Simulation summary

formula; system; theory; shortest Ru–NH3 bond length [Å]; longest Ru–NH3 bond length [Å]; Ru–O(H2O) bond length [Å]
[Ru(NH₃)₄(H₂O)₂]⁴⁺(aq); six-coordinate octahedral, total spin 1; B3LYP-D4/C-PCM with no outer waters; 2.063; 2.092; 2.009